Compound	Space group	Method	Mean atomic volume [Å³ per atom]
orthorhombic ordered Sc0.5Al0.5N	Pmc21	PET-OMAD-S (machine-learned potential)	11.6